Simulation summary

the gas-phase reaction Ti(iPr)Cl3 → TiCl3 + iPr; a collision-limit estimate on CCSD(T)//PBE0-D3(BJ) (remark: not checked against measurements); log10 of an upper bound on the high-pressure rate constant in s⁻¹ at 200 °C -4.4; log10 of an upper bound on the high-pressure rate constant in s⁻¹ at 300 °C -0.3; log10 of an upper bound on the high-pressure rate constant in s⁻¹ at 400 °C 2.6